Compound & Symmetry & Case & Theory & Remark & Result & experiment \\
\hline
U2PdC2 & I4/mmm & - & LDA & - & isotropic aggregate V$_{S}$ 1.780 km/s; Debye temperature from elastic constants 244.7 K & - \\
AgAlS2 & Amm2 & - & r2SCAN & - & a 8.038 Å; lattice parameter b 7.651 Å; lattice parameter c 11.00 Å; theoretical density 3.909 g/cc; average nearest-neighbor distance 2.302 Å & AgAlS2 (chalcopyrite, I-42d): density 3.94 g/cm³ \\
Tl$_{2}$TaSCl$_{5}$ & #107 & - & LAK & - & CBM effective mass 1.57 mₑ & - \\
WO$_{3}$ & #113 & uniaxial [001] strain of -2.4% & r2SCAN & doubtful: the cell's symmetry or starting geometry may have kept it from a lower structure & a 7.699 Å; theoretical density 6.840 g/cc; average nearest-neighbor distance 1.821 Å; shortest W–X distance (X in the first shell) 1.791 Å; largest W–ligand distance in the first coordination shell 2.072 Å; average Poisson strain 1.405 % & unstrained WO3 (P21/c): density 7.16 g/cm³ \\
BaIn2 & P6/mmm & - & GAM & doubtful: it relaxed to a cell whose proportions differ from the given one's by over 8% & computed band gap 0.0 eV & - \\
La$_{4}$FeCuCo$_{2}$Ge$_{8}$ & #8 & biaxially strained by -3% in the (001) plane & r2SCAN & - & largest La–ligand distance in the first coordination shell 3.771 Å; ε$_{zz}$ (z normal to the (001) plane) 2.398 % & - \\
RbCuCoTe$_{2}$ & #119 & at the lattice parameters of RbCuMnTe$_{2}$ & r2SCAN & - & mean density of states in a window of roughly ±0.2 eV centred on E$_{F}$ 0.293 states/eV per atom; spin polarization around the Fermi energy -18.88 %; max. atomic spin moment m$_{s}$ 2.315 μ_B & - \\
Y$_{7}$Ni$_{2}$TeSe & #44 & uniaxial [001] strain of -0.5% & MACE-MPA-0 (machine-learned potential) & - & strain-induced change in total energy 0.132 meV atom⁻¹; applied uniaxial stress (σ > 0 for tension) -0.320 GPa & - \\
Pb2Mg2SSe3 & P3m1 & - & GLLB-SC & - & CBM effective mass 0.52 mₑ & - \\
TaMnNi6 & P4/mmm & - & rVV10 & - & min. optical phonon freq. at Γ (imag. as negative) 126.8 1/cm & - \\
FePt$_{2}$Ga & #139 & - & r2SCAN & - & net magnetization 0.9 μB per atom & - \\
BaMg$_{2}$LaCu & #123 & - & AM05 & - & V/N 30 Å³ per atom & - \\